DFT results

formula  symmetry  method  cell volume per atom [Å³/atom]
Cu₂Pt₃Ba  P6/mmm  LAK  19.0